r2SCAN-D4//ωB97X-D3(BJ) gives the gas-phase WOF4···Zn(C2H5)2 adduct formed prior to ligand exchange to WO(C2H5)F3 and Zn(C2H5)F (spin-zero state) (remark: not checked against measurements) an enthalpy relative to the separated reactants at 298 K of -30.2 kJ/mol.
r2SCAN+rVV10 gives hydroxylated rutile SnO2(110), with 4.7 terminal OH and 4.7 bridging OH per nm², after adsorbing 3.1 HCl per nm² (1.29 nm² surface cell) (remark: sensitive to the slab's thickness) a valence band maximum of the slab's upper half relative to vacuum of -7.50 eV and a conduction band edge of the slab's upper half on the absolute (vacuum) scale of -5.66 eV.
B2GP-PLYP-D3(BJ)//ωB97X-D3(BJ) predicts that the gas-phase dissociation MgCl(NEt2) → Mg(NEt2) + Cl (remark: not checked against measurements) has a 0 K bond dissociation energy of 4.87 eV.
DD-r2SCAN gives a gallium monovacancy (V(Ga)) in wurtzite GaN (spin magnetic moments of 2 and 1 μB in charge states -1 and -2, respectively) a (2−/−) level relative to the valence band maximum of 2.12 eV and a (2−/−) level's depth below the conduction band minimum of 1.57 eV.
HSE06 + Boltzmann transport with a constant mean free path predicts that cubic Laves phase Al2Lu [Fd-3m, cubic] (r2SCAN-optimized geometry) (remark: not checked against measurements) has a transverse orbital magnetoresistance Δρ/ρ at Bλ = 100 T nm (averaged over three axes) of 1.4 %, a transverse orbital magnetoresistance Δρ/ρ at Bλ = 1000 T nm (averaged over three axes) of 42 %, an orbital LMR at B × MFP = 100 T nm (mean of three axes) of 1.0 % and an orbital LMR at B × MFP = 1000 T nm (mean of three axes) of 26 %.
PBEsol (partly with r2SCAN force constants) + T-matrix and Boltzmann transport gives Zr on Si's site in beta-Si3N4 [P63/m] (neutral, 1e20 defects/cm³) (remark: the same calculation in r2SCAN missed its lab check; this method makes the pure crystal's conductivity far too high) a mean phonon-defect scattering rate at 2 THz (mass perturbation only) of 0.98 ns⁻¹, a mean phonon-defect scattering rate at 3 THz (mass perturbation only) of 7.8 ns⁻¹, a mean phonon-defect scattering rate at 4 THz (mass perturbation only) of 27 ns⁻¹, a mean phonon-defect scattering rate at 6 THz (mass perturbation only) of 140 ns⁻¹, a mean phonon-defect scattering rate at 8 THz (mass perturbation only) of 76 ns⁻¹ and a mean phonon-defect scattering rate at 12 THz (mass perturbation only) of 56 ns⁻¹.
scalar-relativistic PBE0 gives an isolated pair of neutral Se and Kr atoms (lowest electronic state found, head-on collision, by centre-of-mass energy) (remark: not checked against measurements) a minimum approach distance at an energy of 1000 eV of 0.616 Å and a minimum approach distance at an energy of 3000 eV of 0.4309 Å.
GGA-PBEsol predicts that polar orthorhombic (Pca21) Hf0.5Zr0.5O2 ((011) film at +1% biaxial strain, one quasi-random Hf16Zr16O64 cell, single domain, axis 1 the long one and 3 along the polarization as counted from fluorite) (remark: not checked against measurements) has a stiffness tensor element c44 of 85 GPa, a stiffness tensor element c55 of 81 GPa and a stiffness tensor element c66 of 121 GPa.
transition-state theory on r2SCAN+rVV10 predicts that one H2 molecule in amorphous SiO2 network (remark: a learned potential made the glass; uncertain by an order of magnitude or more; in some cells one of the path's saddles is unconfirmed, so the barrier may be too low) has a log10 permeability in mol/(m s Pa) at 200 °C (dilute-gas limit, median of 5 cells) of -16.7, a log10 permeability in mol/(m s Pa) at 400 °C (dilute-gas limit, median of 5 cells) of -15.6 and a log10 permeability in mol/(m s Pa) at 900 °C (dilute-gas limit, median of 5 cells) of -14.3.
CCSD(T)//ωB97X-D3(BJ) gives the dissociation of TaH2 into TaH and H in the gas phase (remark: not checked against measurements; a ground state's spin is unsure) a 0 K bond dissociation energy of 2.69 eV.
r2SCAN+rVV10 gives polar orthorhombic (Pca21) Hf0.5Zr0.5O2 with Gd on 6.25% of the cation sites, Ce on 3.12% of the cation sites and compensating vacancies on 1.56% of the O sites (stress-free, one quasi-random Zr15Hf14Gd2CeO63 cell, uniform polarization reversal through the tetragonal structure) a mean anion displacement between the two polarization states, relative to the cations of 0.510 Å and an average effective charge carried by an anion during switching of -1.96 e.
r2SCAN-D4//ωB97X-D3(BJ) gives the dissociation of AsOCl into AsCl and O in the gas phase (remark: not checked against measurements) a 0 K bond dissociation energy of 5.21 eV.
HSE06 ΔSCF on r2SCAN geometries gives an O atom (of a hydroxyl; neighbours Zn at 2.02 Å (which has 4 O), Zn at 2.16 Å (5 O), In at 2.31 Å (3 O); H at 0.966 Å; 0.97 Å from the defect) at interstitial H (charge -1; as a hydroxyl; nearest metals Zn at 2.6 Å, Zn at 2.6 Å, In at 2.7 Å, Ga at 2.8 Å and Ga at 3.1 Å) in a-InGaZnO4 at a low density of 4.75 g/cm³ (remark: a learned potential made the glass; metals trap two of the electrons, and in HSE06 such forms are almost never as stable as charge +1; without the cell's charged background, about 0.2 eV higher per unit of positive charge) an O 1s core-level shift (CLS) from the mean O binding energy in the pristine film of 1.09 eV.
PBE0-D3(BJ)//ωB97X-D3(BJ) gives the gas-phase dissociative electron attachment e⁻ + InCl(NMe3) → In(NMe3) + Cl⁻ (remark: not checked against measurements) a thermodynamic energy threshold E_thr at 0 K of 1.02 eV.
HSE06 ΔSCF on r2SCAN+rVV10 geometries predicts that an N atom (in C2H7N, which has no bond to the surface; bonded to H and 2 C; donating an H bond to O) of reacted Zr(NMe2)4 (split into C6H18N3Zr (on Hf and O) and C2H7N (with H from the slab, with no bond to the surface)) on hydroxylated monoclinic HfO2(-111), with 2.3 terminal OH and 2.3 bridging OH per nm² (coverage 0.76 per nm²) (remark: not checked against measurements; other products may be lower) has a ΔBE(N 1s) relative to N bound to 2 C and Zr in Zr(NMe2)4(g) of 0.97 eV.
transition-state theory on r2SCAN+rVV10 gives 1,3-dimethylimidazol-2-ylidene adsorbed on bare Mo(110) slab (1.12 nm² supercell) an Arrhenius activation energy of molecular desorption at 250 °C of 3.66 eV, a log10(ν_des / s⁻¹) for desorption of the intact molecule at 250 °C of 19.2, a log10(k_des/s⁻¹) for molecular desorption at 150 °C of -24.4, a log10(k_des/s⁻¹) for molecular desorption at 250 °C of -16.1, a log10(k_des/s⁻¹) for molecular desorption at 350 °C of -10.4 and a log10(k_des/s⁻¹) for molecular desorption at 450 °C of -6.4.
B2GP-PLYP-D3(BJ)//ωB97X-D3(BJ) predicts that the gas-phase dissociative ionization e⁻ + Te(iPr)2 → Te(iPr) + iPr⁺ + 2 e⁻ (remark: not checked against measurements; a structure keeps a stray imaginary mode) has a thermodynamic energy threshold E_thr at 0 K of 9.36 eV.
HSE06 on r2SCAN geometries gives boron replacing carbon at the Frank partial dislocation bordering an inserted extra plane in C [Fd-3m, cubic] (Burgers vector 1/3⟨111⟩, line along ⟨110⟩, fault plane (111), core structure: 5/7 ring, with every atom fourfold, one defect per 10.1 Å of line) (remark: the same calculation in r2SCAN missed its lab check in Si) a defect–dislocation binding energy for q = -1, positive for attraction of 1.12 eV.
r2SCAN+rVV10 gives the reaction Et* → CH2=CH2* + H* (ligand's decomposition on a metal; following C2H6 → Et* + H) on unpassivated Ru(0001) surface (1.01 nm² surface cell) an activation energy barrier (E_a) of 0.20 eV and a reverse barrier of 0.48 eV.
rev-vdW-DF2 gives atomic H adsorbed on Ir(111) precovered with 7.8 CH3 per nm² (1.03 nm² cell) a q_ads (Bader) of -0.07 e, a change in work function due to adsorption of 0.02 eV and a highest harmonic wavenumber of the adsorbate of 2210 cm^-1.
HSE06 hybrid DFT predicts that Mn on Y's site in cubic Y2O3 (in its lowest form at each charge) (remark: the supercell may bias an open shell's anisotropy; not checked against measurements) has a dE_f/dε_∥ ((001) biaxial strain, tension positive, charge state +1, E_F = E_VBM) of 170 meV/%, a strain derivative of the defect formation energy for uniaxial stress along [110] (tensile strain positive), charge state +1, E_F at the VBM, minimum over defect orientations of 53 meV/% and a maximum strain derivative of the defect formation energy over orientations, uniaxial tension along [110], charge state +1, Fermi level at the VBM of 84 meV/%.
r2SCAN on r2SCAN+rVV10 geometries predicts that an F atom (in C4F2; bonded to C; one of 2 alike) of reacted hexafluorobutadiene (split into C4F2 (on N and Ta) and 4 × F (on Ta)) on adsorbate-free cubic-phase TaN(100) with structural distortion (coverage 0.65 × 10¹⁴ cm⁻²) (remark: the thin slab distorts; the surface is metastable, as it has a lower form; other products may be lower) has a Bader atomic charge q(F) in the electronic ground state of -0.66 e, a QTAIM charge of F in the presence of the core hole, including the hole's charge of 0.03 e, a Bader electrons gained by the adsorbate upon core-hole creation (overestimates the charge transfer) of 0.81 and a peak-to-peak variation of the initial-state fluorine 1s shift among like atoms of 0.25 eV.
r2SCAN+rVV10 gives the band of the bend of GeH bonded to three Ge (2 modes per cell) at the reacting site before the step I* + H* → HI(g) (at facing atoms of two dimer rows (Ge-I and Ge-H)) on otherwise pristine 2×1-reconstructed germanium (001) surface (cell area 2.6 nm²) a harmonic frequency ω of the band's lowest-frequency mode of 516 cm^-1 and a ν̃_harm of the band's highest-wavenumber component of 549 cm^-1.
scalar-relativistic PBE0 gives a neutral Be atom interacting with a neutral Au atom in vacuum (lowest-energy state found, zero impact parameter, as a function of c.m. collision energy) (remark: not checked against measurements) a minimum approach distance at an energy of 1000 eV of 0.3969 Å and a minimum approach distance at an energy of 3000 eV of 0.254 Å.